{"formula": "4-formula-unit perovskite SrTiO₃ cell containing 2 Y in place of Sr and 1 vacant Sr site", "case": "lowest in energy of the configurations tested, no applied stress, space group Pm, referred to pseudocubic axes a ≤ b ≤ c", "xc": "DFT-PBEsol", "remark": "the same calculation in r2SCAN+rVV10 missed its lab check; the cell is polar, so this may be a frozen ferroelectric's response; omits the quantum motion that keeps real SrTiO3 non-polar", "soft-mode frequency along a [cm-1]": 102, "soft-mode frequency along b [cm-1]": 280, "soft-mode frequency along c [cm-1]": 129, "soft-mode share of the ionic permittivity along a": 0.15, "soft-mode share of the ionic permittivity along b": 0.28, "soft-mode share of the ionic permittivity along c": 0.38}
{"formula": "aqueous half-reaction [VO3Cl]²⁻ + H2O + H⁺ + e⁻ ⇌ [VOCl(OH)3]²⁻", "xc": "ωB97M-V/SMD//B3LYP-D4 with 12 explicit outer waters", "remark": "the method's mean absolute error on like measurements is 0.19 V", "standard reduction potential vs SHE [V]": 0.70}
{"formula": "the first transition state in the aqueous cleavage of the Si-N bond of Si(NH2)2(OH)-NH2 (a cluster model of silicon nitride) by water (helped by H3PO4)", "case": "3 further explicit waters, etchant at 1 mol/L, associative path; at this point: Si-O forms", "xc": "ωB97M-V/SMD//B3LYP-D4", "Si-N Wiberg bond order (bond to the leaving group)": 0.52, "intrinsic atomic orbital charge on the central Si [e]": 1.80, "intrinsic atomic orbital charge on the leaving N [e]": -0.79, "Si-O Wiberg bond order (forming bond)": 0.16}
{"formula": "a-SiO₂ surface with an areal OH density of 4.1 × 10¹⁴ cm⁻²", "case": "reaction O-H* + SiH2Me2 → O-SiHMe2* + H2 (first ligand exchange), in-plane supercell area of 1.45 nm²", "xc": "HSE06-D3(BJ)//r²SCAN+rVV10 with a CCSD(T) cluster correction", "remark": "not checked against measurements; one patch of a glass that a learned potential made", "adsorption energy before reaction (negative if bound) [eV]": -0.69, "reaction energy (from the separated reactants to the separated products) [eV]": -1.33, "reaction energy (from the separated reactants to the adsorbed products, before desorption) [eV]": -1.38, "desorption energy of the gaseous product [eV]": 0.05}
{"formula": "gaseous ZnEt(NMe2)", "case": "name: (dimethylamido)(ethyl)zinc", "xc": "ωB97X-D3(BJ)", "zero-point energy [eV]": 3.989}
{"formula": "gaseous IrO2(OH)2", "case": "name: dihydroxodioxoiridium", "xc": "ωB97M-V//ωB97X-D3(BJ)", "ground-state spin multiplicity": 2}
{"formula": "low-density amorphous structure of InGaZnO₄ at 4.75 grams per cubic centimetre", "case": "O atom (bonded to 1 In, 1 Ga and 1 Zn; to 2 In and 1 Ga without the defect; 3.34 Å from the defect) at an O vacancy (charge 0; the missing O was bonded to 3 In and 1 Ga; nearest metals In at 1.6 Å, In at 2.2 Å, In at 2.5 Å, Ga at 2.6 Å and Zn at 3.4 Å)", "xc": "HSE06 on r²SCAN geometries", "remark": "such values missed their lab check; a learned potential made the glass", "quadrupole coupling C_Q of ¹⁷O [MHz]": 4.64}
{"formula": "γ-AlTi", "sg": "P4/mmm", "xc": "DFT (r2SCAN)", "remark": "not checked against measurements", "product ρλ of resistivity and mean free path (constant mean free path, along a) [×10⁻¹⁶ Ω m²]": 8.44, "product ρλ of resistivity and mean free path (constant mean free path, along c) [×10⁻¹⁶ Ω m²]": 10.7, "product ρλ of resistivity and mean free path (constant mean free path, averaged over directions) [×10⁻¹⁶ Ω m²]": 9.07}
{"formula": "wurtzite AlN with Gd on 16.7% of the cation sites", "case": "(0001) film at -1% biaxial strain, one quasi-random Al40Gd8N48 cell", "xc": "DFT-PBEsol", "remark": "not checked against measurements", "static permittivity perpendicular to c (at fixed strain)": 9.84, "static permittivity along c (at fixed strain)": 11.86}
{"formula": "β-Si₃N₄(0001) with NH₂ and NH coverages of 6.0 and 6.0 nm⁻²", "case": "band of the wag of NH2 bonded to Hf and Si (the lower in wavenumber of 2 such; one mode per cell) at the reacting site after the step N-HfCl3* + NH3 → N-HfCl2(NH2)* + HCl (earlier: HfCl4 binds at N-H and loses Cl as HCl), in-plane cell area of 1.5 nm²", "xc": "r²SCAN+rVV10", "remark": "not checked against measurements; the product may have lower forms", "infrared intensity (per cell, field normal to the surface) [km/mol]": 85}
{"formula": "gaseous In(AsH3)⁻", "case": "triplet, anion of: (arsine)indium", "xc": "ωB97X-D3(BJ)", "In-As distance [Å]": 2.857}
{"formula": "hcp-Ru(0001)/B1-ZrN(001)/hcp-Ru(0001) trilayer with a spacer 4 atomic planes thick", "case": "bottom-up layer order, 5:3:5 surface meshes in the common cell, largest strain 1.4%, in-plane misorientation of close-packed rows 14° between layers 1 and 2 and 14° between layers 2 and 3", "xc": "DFT (r2SCAN)", "remark": "an idealized interface", "interlayer spacing (between the lower Ru and the ZrN) [Å]": 2.47, "shortest Ru-N distance (between the lower Ru and the ZrN) [Å]": 2.32, "shortest Ru-Zr distance (between the lower Ru and the ZrN) [Å]": 2.56}
{"formula": "SiH3SiHSiH3 adsorbed on Ni/Si-terminated NiSi(111) precovered with 2.6 Si per nm²", "case": "1.16 nm² cell", "xc": "rev-vdW-DF2", "shortest bond from adsorbate Si to surface Si [Å]": 2.37, "longest Si-H bond length within the adsorbate [Å]": 1.50, "longest Si-Si bond length within the adsorbate [Å]": 2.36}
{"formula": "Mo(110) slab with a p(2×1) array of O adatoms in threefold-coordinated hollows (½ monolayer)", "case": "surface Mo atom (bonded to 2 O and 10 Mo, and to Cl of the adsorbate; 1.1 Å below the adsorbate-free surface's top heavy atom; one of 2 alike) beside reacted TiCl4 (split into Cl2Ti (on Mo and O) and 2 × Cl (on Mo)), coverage 0.89 × 10¹⁴ cm⁻²", "xc": "r²SCAN on r²SCAN+rVV10 geometries", "remark": "other products may be lower", "Bader charge of Mo (ground state) [e]": 0.71, "Bader charge of Mo (with the core hole, counting its charge) [e]": 0.25, "range of the initial-state Mo 3d5/2 shifts over the like atoms (highest less lowest) [eV]": 0.11}
{"formula": "calcium- and hafnium-codoped wurtzite AlN, with 16.7% and 16.7% of cation sites occupied, respectively", "case": "(0001) film, +3% epitaxial strain, one Al₃₂Ca₈Hf₈N₄₈ SQS supercell", "xc": "DFT (r2SCAN)", "remark": "not checked against measurements", "lattice constant a [Å]": 3.402, "lattice constant c [Å]": 4.990}
{"formula": "wurtzite-structure (B4) CoO(0001) with 5.7 bridging OH per nm², standing in for the native oxide of cobalt", "case": "reaction [C2H3O2]* + MoCl5 → Cl* + [C2H3O2]MoCl4* at a full inhibitor layer of acetic acid (bound by AcOH + OH* → C2H3O2* + H2O; 5.7 per nm²), less one molecule per cell,, A = 1.40 nm² per cell", "xc": "optB88-vdW//r²SCAN+rVV10", "remark": "not checked against measurements; other bonds change too; this method nearly closes the oxide's gap", "reaction energy (from the separated reactants to the adsorbed products) [eV]": -0.98}
{"formula": "electron-impact dissociative attachment of Mo(SiH₃)F₅ gas forming Mo(SiH₃)F₄ and F⁻", "xc": "r²SCAN-D4//ωB97X-D3(BJ)", "remark": "not checked against measurements", "thermochemical threshold energy at 0 K [eV]": 0.57}
{"formula": "amorphous Ta₂O₅ film surface with an areal OH density of 4.7/nm²", "case": "reaction [C6H5N]H* + Hf(NMe2)4 → [C6H5N]Hf(NMe2)3* + HNMe2 (Hf(NMe2)4 = tetrakis(dimethylamido)hafnium) at a full inhibitor layer of aniline (bound by aniline + OH* → C6H6N* + H2O; 3.9 per nm²), less one molecule per cell,, 1.27 nm² supercell, gas pressure 10 Pa", "xc": "transition-state theory on HSE06-D3(BJ)//r²SCAN+rVV10", "remark": "not checked against measurements; from a constrained structure, not a true saddle; one patch of a glass that a learned potential made; the slab has a lower form; the true top may be higher; with estimated vibrations", "log10 of the rate constant of the reaction from the adsorbed state in s⁻¹ (250 °C)": 1.1}
{"formula": "polar orthorhombic (Pca21) HfO₂ with Si on 3.12% of the cation sites and Ti on 3.12% of the cation sites", "case": "0 GPa, Hf₃₀SiTiO₆₄ quasirandom supercell, single configuration", "xc": "hybrid DFT (HSE06)", "mean static permittivity (at fixed strain)": 23.4, "static permittivity along the long axis a (at fixed strain)": 19.2, "static permittivity along b (at fixed strain)": 25.3, "static permittivity along the polar axis c (at fixed strain)": 25.6}
{"formula": "amorphous In-Zn mixed oxide with a molar In-to-Zn ratio of 1:5", "case": "O atom (bonded to 4 Zn; 2.38 Å from the defect) at interstitial H (charge +1; as a hydroxyl; nearest metals Zn at 2.3 Å, Zn at 2.4 Å, Zn at 2.4 Å, Zn at 2.5 Å and Zn at 2.9 Å)", "xc": "DFT (r2SCAN)", "remark": "not checked against measurements; a learned potential made the glass; includes a lasting rearrangement of the glass; without the cell's charged background, about 0.2 eV higher per unit of positive charge; with the core hole its sign may differ", "initial-state O 1s binding-energy shift (relative to its element's mean in the defect-free film) [eV]": 0.41, "initial-state O 1s binding-energy shift (relative to the same atom without the defect) [eV]": 0.34}
{"formula": "clean Cu(111) surface", "case": "bis(ethylcyclopentadienyl)ruthenium adsorbed on a full inhibitor layer of 1-octanethiol (bound by OctSH → C8H17S* + ½ H2; 6.1 per nm²), A = 1.48 nm² per cell", "xc": "r²SCAN+rVV10", "shortest distance from the molecule's H to an inhibitor's H [Å]": 2.24, "height of the precursor's Ru above the undisturbed layer's top heavy atom [Å]": 4.0, "net Bader charge of the adsorbed molecule [e]": 0.00}
{"formula": "Ge (Fd-3m) with Te on 0.781% of the Ge sites (3.4×10²⁰ cm⁻³)", "case": "periodic array of neutral dopants, at the undoped r2SCAN lattice, no spin-orbit coupling, conduction band edge taken at L", "xc": "HSE06 on r²SCAN geometries", "remark": "not checked against measurements; the band is ill-defined, so it's taken as rigid; dopant states pin the Fermi level, so the carrier count is an estimate", "Fermi level above the conduction band edge [eV]": 0.381}
{"formula": "reaction Ru(tmm)(CO)3* → Ru(CH2C(CH)CH2)(CO)3* + H* on Ru/Si-terminated CsCl-type RuSi(110) precovered with 2.4 tmm per nm²", "case": "1.7 nm² cell, tmm: trimethylenemethane", "xc": "rev-vdW-DF2", "remark": "this method missed its lab check on clean surfaces' barriers", "activation barrier from the adsorbed reactant [eV]": 1.22, "energy of the transition state relative to the gas-phase reactant [eV]": 0.65, "energy of the transition state less that on the clean surface, both relative to the gas [eV]": 0.22}
{"formula": "hydrolytic cleavage of the silicon–oxygen bond of the SiO₂ model compound Si(OH)₂F-OSi(OH)₃ facilitated by aqueous H₂SO₄", "case": "associative mechanism, 3 additional explicit waters, preformed etchant complex at 1 mol/L", "xc": "ωB97M-V/C-PCM//B3LYP-D4", "remark": "this method missed its lab check", "Gibbs energy barrier at 25 °C (largest rise from the reactants or any minimum reached first) [kJ/mol]": 65.9, "log10 of the Eyring rate per bond in s⁻¹ (25 °C, 1 mol/L of preassociated etchant)": 1.3}